Simulation summary

compound & case & method & angle between two C–I bonds [degrees] \\
\hline
gaseous CHClI2 & name: chlorodiiodomethane & ωB97X-D3(BJ) & 111 \\